Simulation summary

Crystal	Case	Method	Remark	Segregation energy of Ge from the film's middle, negative if favorable [eV per Ge]
freestanding ZrO2 membrane with (-111) faces and 6 cation layers, derived from the monoclinic P21/c polymorph	with 2 H2O taken up on each face, doped with 1 Ge for Zr per 44 Å² cell, dopants in the second cation layer	one-shot HSE06 on r2SCAN+rVV10 orbitals and geometries	the same calculation in r2SCAN+rVV10 missed its lab check	-0.109